Calculated properties

According to rVV10, a neutral Ta vacancy (Vac_Ta) (site 2 of 2) in Ta2WVS8 (space group P3m1) (36-atom cell) (remark: doubtful) has a total spin magnetic moment of the cell of 2.845 Bohr magnetons.
At the PBEsol level, substitutional Bi on the Si site (BiSi) in BaSi2TeO8 (space group C2/m) (1 in 6) shows a total spin magnetic moment of the cell of 1 Bohr magnetons and a maximum site-projected spin moment of 0.472 Bohr magnetons.
According to SOGGA, a neutral Zn vacancy (VZn) in ScZnCrO4 (space group Imma) (28-atom cell) has a total spin magnetic moment of the cell of 0.003 Bohr magnetons and a maximum site-projected spin moment of 2.266 Bohr magnetons.
At the r2SCAN level, a neutral Zn vacancy (VZn) (site 1 of 4) in MgZn7O8 (space group C2) (32-atom cell) shows a total spin magnetic moment of the cell of 1.998 Bohr magnetons and a maximum site-projected spin moment of 0.346 Bohr magnetons.
According to PBEsol+SOC, a neutral Ga vacancy (VGa) in GaAl2P3 (space group P6_3mc) (36-atom cell) (remark: doubtful: the moment doesn't fit the electron count, so bands are partly filled on this k-mesh) has a total spin magnetic moment of the cell of 1.118 Bohr magnetons, a maximum site-projected spin moment of 0.248 Bohr magnetons and a magnitude of the largest atomic orbital magnetic moment of 0.002 Bohr magnetons.
According to vdW-DF-cx, substitutional vanadium on the Ge site in GeS2 (space group P4_2/nmc) (1 in 8) has a total spin magnetic moment of the cell of 1 Bohr magnetons and a maximum site-projected spin moment of 0.930 Bohr magnetons.
At the r2SCAN level, a neutral Ga vacancy (4-fold site) in ScInGa2O6 (space group Cm) (30-atom cell) shows a total spin magnetic moment of the cell of 3 Bohr magnetons and a maximum site-projected spin moment of 0.821 Bohr magnetons.
At the revTPSS level, substitutional Sc on the Fe site (ScFe) in rhombohedral BiFeO3 (space group R3c) (1 in 8) shows a total spin magnetic moment of the cell of 4.999 Bohr magnetons and a maximum site-projected spin moment of 3.843 Bohr magnetons.
According to LDA, a neutral Hf vacancy (VHf) (site 1 of 4) in a sheet of Hf4TiSSe9 (30-atom cell) (remark: doubtful: the moment doesn't fit the electron count, so bands are partly filled on this k-mesh) has a total spin magnetic moment of the cell of 0.667 Bohr magnetons and a maximum site-projected spin moment of 0.263 Bohr magnetons.
At the r2SCAN level, substitutional B on the O site (BO) in MgO2 (space group Pa-3) (6.25% B) shows a total spin magnetic moment of the cell of 1 Bohr magnetons and a maximum site-projected spin moment of 0.124 Bohr magnetons.
At the HSE06 level, substitutional Al on the Zn site (AlZn) in Zn2MnPN4 (space group Fmm2) (1 in 8) (remark: doubtful) shows a total spin magnetic moment of the cell of 0.000 Bohr magnetons and a maximum site-projected spin moment of 4.124 Bohr magnetons.
At the TASK level, a neutral O vacancy (Vac_O) (next to 2 Ti and 2 V) in V4HfTiO10 (space group Amm2) (48-atom cell) shows a total spin magnetic moment of the cell of 24 Bohr magnetons and a maximum site-projected spin moment of 1.995 Bohr magnetons.